We ran DFT-r2SCAN on Hf4 Mo1 Pd3 (P4/mmm) and found that its formation enthalpy is -0.5 eV per atom.
When Bi1 K1 Tl1 (C2/m) is calculated with r2SCAN+rVV10, the formation enthalpy is -0.3 eV per atom.